LAK on r2SCAN geometries predicts that a Zn atom (bonded to 5 O; 3.96 Å from the defect) at an O vacancy holding one H (charge -1; as H on metal; the missing O was bonded to 1 In and 2 Ga; nearest metals Ga at 1.7 Å, Ga at 1.8 Å, In at 2.4 Å, Zn at 2.8 Å and Zn at 3.2 Å) in amorphous form of InGaZnO4 (remark: such values missed their lab check; a learned potential made the glass; metals trap two of the electrons, and in HSE06 such forms are almost never as stable as charge +1) has a ⁶⁷Zn quadrupole coupling constant (C_Q) of -20.1 MHz.
LAK on r2SCAN geometries predicts that a Zn atom (bonded to 4 O; 2.46 Å from the defect) at interstitial H (charge +1; as a hydroxyl; nearest metals Zn at 2.4 Å, Zn at 2.4 Å, Zn at 2.5 Å, In at 2.7 Å and Zn at 2.7 Å) in amorphous InZnO_x (In/Zn = 1/5) (remark: such values missed their lab check; a learned potential made the glass) has a ⁶⁷Zn quadrupole coupling constant (C_Q) of -13.6 MHz.
DFT (r2SCAN) gives a Zn atom (bonded to 5 O; to 4 O without the defect; 2.66 Å from the defect) at interstitial H (charge -1; as a hydroxyl; nearest metals Zn at 2.3 Å, Zn at 2.7 Å, Zn at 2.7 Å, Ga at 2.8 Å and In at 2.8 Å) in amorphous In-Ga-Zn-O (In:Ga:Zn = 1:1:4) (remark: such values missed their lab check; a learned potential made the glass; metals trap two of the electrons, and in HSE06 such forms are almost never as stable as charge +1; includes a lasting rearrangement of the glass; the sign means little, as η is near 1) a ⁶⁷Zn quadrupole coupling constant (C_Q) of -9.6 MHz and a quadrupolar asymmetry of 0.97.
DFT (r2SCAN) predicts that a Zn atom (bonded to 5 O; to 4 O without the defect; 2.51 Å from the defect) at interstitial H (charge -1; as a hydroxyl; nearest metals Ga at 2.4 Å, Zn at 2.5 Å, Zn at 2.5 Å, Ga at 2.6 Å and Ga at 2.7 Å) in amorphous Ga-Zn oxide (Ga:Zn = 5:1) (remark: such values missed their lab check; a learned potential made the glass; metals trap two of the electrons; includes a lasting rearrangement of the glass) has a ⁶⁷Zn quadrupole coupling constant (C_Q) of -26.6 MHz and a quadrupolar asymmetry of 0.08.
HSE06 on r2SCAN geometries predicts that a Zn atom (bonded to 4 O; 3.33 Å from the defect) at an O vacancy (charge +2; the missing O was bonded to 4 Zn; nearest metals Zn at 1.9 Å, Zn at 2.0 Å, Zn at 2.3 Å, Zn at 2.4 Å and Ga at 2.9 Å) in amorphous GaZnO_x (Ga/Zn = 1/5) (remark: such values missed their lab check; a learned potential made the glass; the sign means little, as η is near 1) has a ⁶⁷Zn quadrupole coupling constant (C_Q) of -17.3 MHz.
LAK on r2SCAN geometries predicts that a Zn atom (bonded to 4 O and 1 H; to 4 O without the defect; 2.16 Å from the defect) at interstitial H (charge -1; as H on metal; nearest metals Ga at 1.5 Å, Zn at 2.2 Å, Ga at 2.7 Å, Ga at 3.2 Å and Zn at 3.7 Å) in amorphous GaZnO_x (Ga/Zn = 2/1) (remark: such values missed their lab check; a learned potential made the glass; usually not the lowest form at this charge) has a ⁶⁷Zn quadrupole coupling constant (C_Q) of -18.4 MHz.
DFT (r2SCAN) gives a Zn atom (bonded to 4 O and 1 H; to 4 O without the defect; 1.87 Å from the defect) at an O vacancy holding one H (charge +1; as H on metal; the missing O was bonded to 3 In and 2 Zn; nearest metals Zn at 1.9 Å, In at 2.1 Å, In at 2.5 Å, In at 2.7 Å and Zn at 2.7 Å) in amorphous InZnO_x (In/Zn = 1/2) (remark: such values missed their lab check; a learned potential made the glass) a ⁶⁷Zn quadrupole coupling constant (C_Q) of -28.5 MHz and a quadrupolar asymmetry of 0.28.
LAK on r2SCAN geometries gives a Zn atom (bonded to 3 O; to 4 O without the defect; 2.30 Å from the defect) at an O vacancy (charge +2; the missing O was bonded to 1 In and 4 Zn; nearest metals Zn at 2.0 Å, Zn at 2.1 Å, Zn at 2.3 Å, In at 2.4 Å and Zn at 3.0 Å) in amorphous In-Zn oxide (In:Zn = 1:3) (remark: such values missed their lab check; a learned potential made the glass; includes a lasting rearrangement of the glass) a ⁶⁷Zn quadrupole coupling constant (C_Q) of 50.6 MHz.
HSE06 on r2SCAN geometries gives a Zn atom (bonded to 5 O; to 4 O without the defect; 3.80 Å from the defect) at an O vacancy with one H 2.5 Å away (charge -1; as H on metal; the missing O was bonded to 2 In and 2 Zn; the metals nearest to the vacant site are In at 1.6 Å, In at 1.9 Å, In at 2.5 Å, Zn at 2.5 Å and Zn at 2.8 Å) in amorphous In-Ga-Zn-O (In:Ga:Zn = 5:1:6) (remark: such values missed their lab check; a learned potential made the glass; it may ionize in a larger cell; metals trap two of the electrons, and in HSE06 such forms are almost never as stable as charge +1; includes a lasting rearrangement of the glass) a ⁶⁷Zn quadrupole coupling constant (C_Q) of -23.0 MHz.
HSE06 on r2SCAN geometries gives a Zn atom (neighbours O at 1.89, 1.97 and 2.06 Å; H at 1.60 Å; nearest metal Zn at 2.80 Å; 1.6 Å from the defect) at interstitial H (charge -1; as H on metal; nearest metals Zn at 1.6 Å, In at 2.0 Å, Zn at 2.4 Å, Zn at 2.7 Å and Zn at 3.1 Å) in amorphous InZnO_x (In/Zn = 1/1) (remark: such values missed their lab check; a learned potential made the glass; usually not the lowest form at this charge; includes a lasting rearrangement of the glass; the sign means little, as η is near 1) a ⁶⁷Zn quadrupole coupling constant (C_Q) of -19.9 MHz and a quadrupolar asymmetry of 0.95.
HSE06 on r2SCAN geometries predicts that a Zn atom (bonded to 4 O; 2.52 Å from the defect) at interstitial H (charge -1; as H on metal; nearest metals In at 1.9 Å, In at 2.0 Å, Zn at 2.5 Å, Zn at 2.8 Å and In at 3.0 Å) in amorphous InZnO_x (In/Zn = 2/1) (remark: such values missed their lab check; a learned potential made the glass; usually not the lowest form at this charge; the sign means little, as η is near 1) has a ⁶⁷Zn quadrupole coupling constant (C_Q) of -18.2 MHz.
HSE06 on r2SCAN geometries gives a Zn atom (bonded to 4 O; 3.43 Å from the defect) at interstitial H (charge +1; as a hydroxyl; nearest metals In at 2.5 Å, In at 2.5 Å, In at 2.6 Å, In at 3.1 Å and Ga at 3.3 Å) in amorphous In-Ga-Zn-O (In:Ga:Zn = 3:2:1) (remark: such values missed their lab check; a learned potential made the glass) a ⁶⁷Zn quadrupole coupling constant (C_Q) of 19.0 MHz.
HSE06 on r2SCAN geometries predicts that a Zn atom (bonded to 4 O; 3.89 Å from the defect) at an O vacancy (charge +2; the missing O was bonded to 2 Ga and 2 Zn; nearest metals Ga at 2.2 Å, Zn at 2.4 Å, Zn at 2.5 Å, Ga at 2.6 Å and Ga at 3.2 Å) in amorphous GaZnO_x (Ga/Zn = 1/1) (remark: such values missed their lab check; a learned potential made the glass; the sign means little, as η is near 1) has a ⁶⁷Zn quadrupole coupling constant (C_Q) of -22.4 MHz.
DFT (r2SCAN) gives a Zn atom (bonded to 3 O and 1 H; to 4 O without the defect; 1.76 Å from the defect) at an O vacancy holding two H (charge 0; as two H on metals; the missing O was bonded to 1 Ga and 3 Zn; nearest metals Zn at 2.0 Å, Ga at 2.2 Å, Zn at 2.3 Å, Zn at 2.3 Å and Ga at 3.3 Å) in amorphous Ga-Zn oxide (Ga:Zn = 1:2) (remark: such values missed their lab check; a learned potential made the glass; the sign means little, as η is near 1) a ⁶⁷Zn quadrupole coupling constant (C_Q) of -30.8 MHz and a quadrupolar asymmetry of 0.90.
LAK on r2SCAN geometries gives a Zn atom (bonded to 4 O; 3.22 Å from the defect) at interstitial H (charge +1; as a hydroxyl; nearest metals Zn at 2.4 Å, Zn at 2.4 Å, Zn at 2.5 Å, In at 2.8 Å and Ga at 2.8 Å) in amorphous In-Ga-Zn-O (In:Ga:Zn = 1:3:6) (remark: such values missed their lab check; a learned potential made the glass; includes a lasting rearrangement of the glass) a ⁶⁷Zn quadrupole coupling constant (C_Q) of -22.5 MHz.
LAK on r2SCAN geometries gives a Zn atom (bonded to 4 O; 2.49 Å from the defect) at an O vacancy (charge 0; the missing O was bonded to 1 In and 2 Zn; nearest metals Zn at 1.2 Å, In at 1.8 Å, Zn at 2.5 Å, Zn at 3.3 Å and Zn at 3.3 Å) in amorphous In-Ga-Zn oxide (In:Ga:Zn = 2:1:3) (remark: such values missed their lab check; a learned potential made the glass; the sign means little, as η is near 1) a ⁶⁷Zn quadrupole coupling constant (C_Q) of 25.8 MHz.
LAK on r2SCAN geometries predicts that a Zn atom (bonded to 4 O; 2.67 Å from the defect) at interstitial H (charge +1; as a hydroxyl; nearest metals Ga at 2.3 Å, Zn at 2.4 Å, Zn at 2.5 Å, Zn at 2.7 Å and Ga at 2.9 Å) in amorphous In-Ga-Zn-O (In:Ga:Zn = 1:3:2) (remark: such values missed their lab check; a learned potential made the glass; includes a lasting rearrangement of the glass) has a ⁶⁷Zn quadrupole coupling constant (C_Q) of 32.2 MHz.
HSE06 on r2SCAN geometries predicts that a Zn atom (bonded to 5 O at 1.94 to 2.41 Å) in amorphous In-Ga-Zn-O (In:Ga:Zn = 4:1:1) (defect-free, melt-quenched sample 5) (remark: such values missed their lab check; a learned potential made the glass) has a ⁶⁷Zn quadrupole coupling constant (C_Q) of -14.1 MHz.
DFT (r2SCAN) predicts that a Zn atom (bonded to 4 O; 2.38 Å from the defect) at an O vacancy holding two H (charge +2; as one H on metal and a hydroxyl; the missing O was bonded to 3 In and 1 Zn; nearest metals In at 2.1 Å, In at 2.2 Å, Zn at 2.7 Å, In at 2.7 Å and Zn at 2.9 Å) in amorphous In-Ga-Zn oxide (In:Ga:Zn = 3:1:1) (remark: such values missed their lab check; a learned potential made the glass) has a ⁶⁷Zn quadrupole coupling constant (C_Q) of 20.8 MHz and a quadrupolar asymmetry of 0.67.